When Cs₂Te₅ (No. 12) is calculated with DFT (PBEsol), the elastic Debye temperature is 124.8 K.
When Ca₂In₃GaTe₈ (No. 6) (+3.6% biaxial strain in the (010) plane) is calculated with BLYP, the calculated smallest direct gap is 0.902 eV.
We ran PBEsol+SOC on TaZr₂Si₃C₆ (No. 156) (remark: doubtful: the average over energy may be far from the value at the Fermi level itself, and can even change the other way) and found that its density of states within about 0.4 eV of the Fermi level is 0.240 states/eV per atom.
When Ag7AuSn2Sb2 (Fmm2) is calculated with WC (remark: doubtful: it includes the strain energy of another functional's geometry), the energy of mixing from Ag4SnSb and Au4SnSb in the P4mm structure is -9.816 meV/atom.
When Zr₂Zn₂Sn (No. 65) is calculated with r2SCAN meta-GGA, the electron-phonon coupling constant λ is 0.309 and the electrons' mean free path at 300 K is 5.628 nm.
We ran DFT (PBEsol) on Sr₂MnSnO₆ (No. 87) (remark: doubtful) and found that its hole mass (harmonic mean over directions) is 2.570 m_e.
We ran AM05 on Mg₃AuAg₂ (No. 123) and found that its formation energy is -0.35 eV/atom.
We ran HSE06 hybrid DFT on K₂TaNbO₆ (No. 146) (remark: doubtful: it includes the strain energy of another functional's geometry) and found that its energy of mixing from KNbO3 and KTaO3 in the R-3 structure is 1.340 meV/atom.
When YAgCuIn (No. 44) is calculated with PET-MAD-S 1.6 (machine-learned potential), the volume is 19.7 Å³/atom.
When AuAl₃P₄ (No. 156) is calculated with GFN1-xTB (tight binding), the bulk modulus is 74 GPa.
When GeSnSSe (Cm) is calculated with DFT (PBEsol), the lattice constant a is 13.79 Å, the lattice constant b is 3.962 Å, the lattice constant c is 8.347 Å, the density is 5.483 g/cm³, the mean distance to the nearest neighbour is 2.554 Å and the β of the conventional cell is 126.6 °.
We ran r2SCAN meta-GGA on Pt2In2Sn (P-3m1) and found that its density is 11.97 g/cm³, its mean distance to the nearest neighbour is 2.734 Å, its lattice constant a is 4.558 Å, its lattice constant c is 5.695 Å and its mean distance from the Pt site to its 11 nearest neighbours is 2.952 Å.
We ran SevenNet-0 (machine-learned potential) on Sc₅AlN₆ (No. 47) and found that its shear modulus (Hill average) is 109.9 GPa, its Young's modulus (Hill average) is 279.0 GPa, its Poisson's ratio (Hill average) is 0.270, its longitudinal speed of sound in a polycrystal is 9.072 km/s, its transverse speed of sound in a polycrystal is 5.096 km/s and its elastic Debye temperature is 759.5 K.
We ran HSE06 hybrid DFT on CaCoS₂O₈ (No. 12) and found that its lowest optical phonon at the zone centre (negative if imaginary) is 37.67 cm⁻¹.
When Lu₂Ga (No. 139) (on the lattice of Y2Ga) is calculated with optPBE-vdW, the calculated band gap is 0.00 eV.
When PdNiSn₂ (No. 123) is calculated with PET-OMat-S (machine-learned potential), the volume is 17.7 Å³/atom.
We ran HSE12s on Y₂FeZnC (No. 123) and found that its density of states within about 0.2 eV of the Fermi level is 0.385 states/eV per atom, its shear modulus (Hill average) is 70.23 GPa, its Young's modulus (Hill average) is 173.4 GPa, its elastic constant C11 is 242.2 GPa, its elastic constant C12 is 11.67 GPa and its elastic constant C13 is 33.17 GPa.
When Al₃P₂Sb (No. 119) is calculated with PET-OMat-S (machine-learned potential) (remark: without LO-TO splitting), the highest zone-center phonon is 402 cm-1.
We ran PET-MAD-S 1.6 (machine-learned potential) on TiNbWAl (No. 99) and found that its elastic constant C44 is 73.49 GPa, its Poisson's ratio (Hill average) is 0.308, its longitudinal speed of sound in a polycrystal is 5.138 km/s, its transverse speed of sound in a polycrystal is 2.707 km/s and its elastic Debye temperature is 354.3 K.
We ran HSE06 hybrid DFT on GaAl3P3Sb (Cm) (-1% uniaxial strain along [010]) and found that its volume is 22.4 Å³/atom.
When In₃GaAlSb₅ (No. 8) is calculated with HSE06 hybrid DFT, the volume is 32.6 Å³/atom.
We ran DFT (PBEsol) on Hf₂LiIn (No. 123) and found that its formation energy is 0.08 eV/atom.
When LiNbO3-type MgTiO3 (R3c) is calculated with DFT (PBEsol), the elastic constant C13 is 99.36 GPa, the elastic constant C33 is 266.7 GPa, the elastic constant C44 is 74.62 GPa, the Poisson's ratio (Hill average) is 0.289, the longitudinal speed of sound in a polycrystal is 8.528 km/s and the transverse speed of sound in a polycrystal is 4.649 km/s. In the lab, MgTiO3 (ilmenite structure, R-3) shows a longitudinal speed of sound of 8.38 km/s (polycrystal) and a transverse speed of sound of 4.49 km/s (polycrystal).
We ran SCAN on RhAl2In (I-4m2) and found that its volume is 15.8 Å³/atom.